Calculations on the initial uptake of tricarbonyl(2,3-dimethylbutadiene)ruthenium after the inhibitor (dimethylamino)trimethylsilane (100 Pa; a layer with a one-molecule gap in each cell wherever it stays) on Ru(0001) (clean) vs. a-SiO2 (4.1 OH nm⁻²) (10 Pa precursor partial pressure) with transition-state theory on r²SCAN+rVV10 (no better than guessing on published processes) (remark: this method missed its lab check on sticking probabilities; first steps on ideal surfaces, not a film's selectivity; one patch of a glass that a learned potential made; the limits are for a further step that takes 1 s or no time; the slab has a lower form; this approach missed its lab check on selectivity; uptake on Ru(0001) may be too high; uptake on SiO2 is rough) yield a lower bound on the base-10 logarithm of the uptake rate on Ru(0001) relative to SiO2 at 250 °C of 23.0 and an upper bound on log10 of the uptake-rate ratio, Ru(0001) to SiO2, at 250 °C of 24.4.